Ca5Bi2O2 [P4/mmm, tetragonal], +2.4% (001) biaxial strain | SOGGA11 | cell volume per atom: 26.7 A^3/atom
SrIrPdO6 [P312, trigonal] | PET-OMat-S (machine-learned potential) | cell volume per atom: 14.4 A^3/atom
Ta2OsIr2NiZn2 [C222], at 10 GPa | MACE-MPA-0 (machine-learned potential) | cell volume per atom: 14.2 A^3/atom
CrRhAu [P4/nmm] | MACE-MPA-0 (machine-learned potential) (remark: not the ground state) | cell volume per atom: 15.5 A^3/atom